When Sn3Ge5Se8 [Cm] (Cm order with 25% unlike pairs) is calculated with HSE (remark: doubtful: it includes the strain energy of another functional's geometry), the ΔE relative to the Cm ordered structure (75% unlike pairs) is 2.836 meV per atom.